Computed values

crystal  symmetry  system  method  result
elpasolite Cs₂KCuF₆  -  -2.4% biaxial strain in the (111) plane  PBEsol+DMFT  highest long-lived on-site d-electron moment in the paramagnetic (PM) phase 1.792 μB; max. instantaneous d moment 1.840 μB
rhombohedral rhodium trifluoride  #167  -  PBEsol+DMFT  highest long-lived on-site d-electron moment in the paramagnetic (PM) phase 0.032 μB; max. instantaneous d moment 0.819 μB
tetragonal ordered Zr₀.₅Ti₀.₅Au₄  #83  -  PBEsol+DMFT  highest long-lived on-site d-electron moment in the paramagnetic (PM) phase 0.382 μB; max. instantaneous d moment 1.685 μB; QP mass enhancement 1.222
tetragonal Ta₅V  #123  -  PBEsol+DMFT  highest long-lived on-site d-electron moment in the paramagnetic (PM) phase 0.559 μB; max. instantaneous d moment 1.932 μB; QP mass enhancement 1.145
rhombohedral vanadium(III) sulfide  #167  -  PBEsol+DMFT  highest long-lived on-site d-electron moment in the paramagnetic (PM) phase 0.803 μB; max. instantaneous d moment 2.008 μB; QP mass enhancement 2.015
tetragonal MnFeAgAl₃  #139  -  PBEsol+DMFT  highest long-lived on-site d-electron moment in the paramagnetic (PM) phase 1.932 μB; max. instantaneous d moment 2.499 μB; QP mass enhancement 3.626
MoAl4  I4/m  -  PBEsol+DMFT  highest long-lived on-site d-electron moment in the paramagnetic (PM) phase 0.193 μB; max. instantaneous d moment 1.714 μB; QP mass enhancement 1.102
Ti4N  Pm-3m  -  PBEsol+DMFT  highest long-lived on-site d-electron moment in the paramagnetic (PM) phase 0.369 μB; max. instantaneous d moment 1.717 μB; QP mass enhancement 1.278
LiNi2P2  Fmmm  -  PBEsol+DMFT  highest long-lived on-site d-electron moment in the paramagnetic (PM) phase 0.064 μB; max. instantaneous d moment 0.988 μB; QP mass enhancement 1.214
KFeO3  R3  -  PBEsol+DMFT  highest long-lived on-site d-electron moment in the paramagnetic (PM) phase 2.813 μB; max. instantaneous d moment 3.088 μB
tetragonal Ti₃RhMn₂  #123  -  PBEsol+DMFT  highest long-lived on-site d-electron moment in the paramagnetic (PM) phase 0.278 μB; max. instantaneous d moment 1.867 μB; QP mass enhancement 1.323
cubic HfVF₆  #225  -  PBEsol+DMFT  highest long-lived on-site d-electron moment in the paramagnetic (PM) phase 2.956 μB; max. instantaneous d moment 2.983 μB
tetragonal RhSn₂  #140  -  PBEsol+DMFT  highest long-lived on-site d-electron moment in the paramagnetic (PM) phase 0.049 μB; max. instantaneous d moment 1.151 μB; QP mass enhancement 1.057
CsVTe2  C2/c  -  PBEsol+DMFT  highest long-lived on-site d-electron moment in the paramagnetic (PM) phase 1.742 μB; max. instantaneous d moment 2.390 μB
zircon-type LuVO4  I41/amd  -  PBEsol+DMFT  highest long-lived on-site d-electron moment in the paramagnetic (PM) phase 0.033 μB; max. instantaneous d moment 1.476 μB
La3Fe6Si2Ge  C2/m  -  PBEsol+DMFT  highest long-lived on-site d-electron moment in the paramagnetic (PM) phase 1.213 μB; max. instantaneous d moment 2.052 μB; QP mass enhancement 2.996
orthorhombic NiPd₃Co₄  #21  -  PBEsol+DMFT  highest long-lived on-site d-electron moment in the paramagnetic (PM) phase 1.791 μB; max. instantaneous d moment 1.938 μB
Ba2CoIr3As4  C222  -  PBEsol+DMFT  highest long-lived on-site d-electron moment in the paramagnetic (PM) phase 0.459 μB; max. instantaneous d moment 1.441 μB; QP mass enhancement 1.294
tetragonal Ta₅Co  #123  -  PBEsol+DMFT  highest long-lived on-site d-electron moment in the paramagnetic (PM) phase 0.297 μB; max. instantaneous d moment 1.519 μB; QP mass enhancement 1.116
tetragonal LiCo₂P₂  #139  -  PBEsol+DMFT  highest long-lived on-site d-electron moment in the paramagnetic (PM) phase 0.130 μB; max. instantaneous d moment 1.361 μB; QP mass enhancement 1.294
antiperovskite tetramanganese nitride  -  +1% uniaxial strain along [001]  PBEsol+DMFT  highest long-lived on-site d-electron moment in the paramagnetic (PM) phase 3.863 μB; max. instantaneous d moment 3.954 μB
tetragonal SrTiNiAs₂  #119  -  PBEsol+DMFT  highest long-lived on-site d-electron moment in the paramagnetic (PM) phase 0.073 μB; max. instantaneous d moment 1.616 μB; QP mass enhancement 1.321
B2 TiRu  #221  -  PBEsol+DMFT  highest long-lived on-site d-electron moment in the paramagnetic (PM) phase 0.080 μB; max. instantaneous d moment 1.558 μB; QP mass enhancement 1.112
cubic titanium aluminide  #221  on the lattice of FeAl  PBEsol+DMFT  highest long-lived on-site d-electron moment in the paramagnetic (PM) phase 0.143 μB; max. instantaneous d moment 1.660 μB; QP mass enhancement 1.163
orthorhombic FeWB₄  #71  -  PBEsol+DMFT  highest long-lived on-site d-electron moment in the paramagnetic (PM) phase 1.282 μB; max. instantaneous d moment 2.091 μB; QP mass enhancement 2.232
tetragonal La₂Mn₂O₃S₂  #139  on the lattice of La2Fe2O3S2  PBEsol+DMFT  highest long-lived on-site d-electron moment in the paramagnetic (PM) phase 4.746 μB; max. instantaneous d moment 4.773 μB
rhombohedral chromium(III) sulfide  #167  -  PBEsol+DMFT  highest long-lived on-site d-electron moment in the paramagnetic (PM) phase 3.100 μB; max. instantaneous d moment 3.318 μB
tetragonal Co₂NiAl  #123  -3% uniaxial strain along [110], other dimensions held  PBEsol+DMFT  highest long-lived on-site d-electron moment in the paramagnetic (PM) phase 0.763 μB; max. instantaneous d moment 1.557 μB; QP mass enhancement 2.159
CrC  Fm-3m  +1.6% biaxial strain in the (110) plane, other dimensions held  PBEsol+DMFT  highest long-lived on-site d-electron moment in the paramagnetic (PM) phase 0.819 μB; max. instantaneous d moment 2.068 μB; QP mass enhancement 1.893
rhombohedral Sr₂RuGa  #160  -  PBEsol+DMFT  highest long-lived on-site d-electron moment in the paramagnetic (PM) phase 0.112 μB; max. instantaneous d moment 1.378 μB; QP mass enhancement 1.090
YNbSe4  C2/c  -2% biaxial strain in the (010) plane  PBEsol+DMFT  highest long-lived on-site d-electron moment in the paramagnetic (PM) phase 0.000 μB; max. instantaneous d moment 1.664 μB; QP mass enhancement 1.046
trigonal RbMoTeO₆  #149  -  PBEsol+DMFT  highest long-lived on-site d-electron moment in the paramagnetic (PM) phase 0.363 μB; max. instantaneous d moment 1.593 μB; QP mass enhancement 1.579